DFT results

An O atom (bonded to 2 In and 2 Zn; 3.71 Å from the defect) at interstitial H (charge -1; as H on metal; nearest metals Ga at 1.6 Å, Zn at 2.1 Å, Ga at 3.2 Å, Zn at 3.4 Å and In at 3.7 Å) in amorphous InGaZnO4 of low density (4.75 g/cm³) was studied in LAK on r²SCAN geometries (remark: such values missed their lab check; a learned potential made the glass; usually not the lowest form at this charge), where its quadrupole coupling C_Q of ¹⁷O equals -1.21 MHz.